Simulation summary

InGaZnO4 (amorphous, low density, 5.24 g/cm³), O atom (neighbours Ga at 1.89 Å (which has 4 O), In at 2.12 Å (3 O), In at 2.15 Å (5 O); 3.39 Å from the defect) at an O vacancy (charge 0; the missing O was bonded to 2 In and 2 Zn; nearest metals In at 1.5 Å, Zn at 2.3 Å, In at 2.3 Å, Zn at 3.3 Å and Ga at 3.4 Å), broadening = 1 eV, energy calibrated to expt. ZnO peak
functional: r2SCAN with a full core hole
remark: such values missed their lab check; a learned potential made the glass
O K-edge absorption onset at a cross section of 0.25 Mb: 531.23 eV
O K-edge XAS intensity-weighted average energy (IWAE, 528–548 eV): 538.14 eV
position of the 1st of 3 absorption peaks at the O K edge: 533.1 eV
absorption peak position E_peak at the O K edge (peak 2 of 3): 536.4 eV
position of the 3rd of 3 oxygen K-edge X-ray absorption peaks: 542.3 eV